Computed values

Task: estimate the LDA result for Ca2Ge3Mn4Pb (Amm2).
Answer: magnetization M 0.8 μB/atom

Q: What does HSE06 give for CsLiMnTe2 (I-4m2) (-1.6% biaxial strain in the (001) plane) (remark: not the ground state)?
A: The magnetization M is 1.0 μB/atom.